DFT results

Formula	Space group	Case	Theory	Remark	Result
CdZnAg4O8	F-43m, no. 216	-	HSE06	doubtful: the cells may be in different spin or electronic states, so their differences needn't come from the stated change	computed energy gap 0.00 eV
Rb2HgF6	Fm-3m	on the lattice of Cs2HgF6	LDA	-	electronic density of states near the Fermi level (within about 0.2 eV) 0.994 states/eV per atom